Calculated properties

r2SCAN run on amorphous InGaZnO4 of low density (4.75 g/cm³), Zn atom (bonded to 4 O; 2.66 Å from the defect) at interstitial H (charge +1; as a hydroxyl; nearest metals Zn at 2.3 Å, Zn at 2.4 Å, In at 2.6 Å, Zn at 2.7 Å and Ga at 2.9 Å) (remark: not checked against measurements; a learned potential made the glass; without the cell's charged background, about 0.2 eV higher per unit of positive charge; with the core hole its sign may differ) finished: initial-state Zn 1s binding-energy shift (relative to its element's mean in the defect-free film) = 0.20 eV, initial-state Zn 1s binding-energy shift (relative to the same atom without the defect) = 0.51 eV